| formula | system | method | remark | Ru 3d5/2 BE shift from the substrate signal [eV] | initial-state contribution to the substrate-referenced ruthenium 3d5/2 binding-energy shift [eV] | final-state contribution to the Ru 3d5/2 core-level shift relative to the substrate peak [eV] |
|---|---|---|---|---|---|---|
| clean RuAl(110) | Ru atom (bonded to 7 C, and to 2 Al of the surface) of intact adsorbed tricarbonyl(2,3-dimethylbutadiene)ruthenium, surface coverage 1.00 nm⁻² | r²SCAN ΔSCF on r²SCAN+rVV10 geometries | its lab check passed, but had no case like this; at best metastable, as a reacted form is lower; less sure for a transition metal in a compound | 1.60 | 1.33 | 0.27 |